Computed values

Calculations on an O atom (neighbours Zn at 1.89 Å (which has 3 O), Ga at 1.92 Å (4 O), Ga at 2.13 Å (5 O), In at 2.22 Å (5 O); 1.81 Å from the defect) at an O vacancy (charge +2; the missing O was bonded to 1 In, 1 Ga and 2 Zn; nearest metals Zn at 2.0 Å, Ga at 2.1 Å, Zn at 2.1 Å, In at 2.9 Å and Zn at 3.1 Å) in amorphous InGaZnO4 of low density (4.75 g/cm³) with r²SCAN with a full core hole (remark: such values missed their lab check; a learned potential made the glass) yield a shift of the onset of the O K-edge absorption (relative to the same atom without the defect) of 0.81 eV and a shift of the centroid of the O K-edge absorption (relative to the same atom without the defect) of 0.20 eV.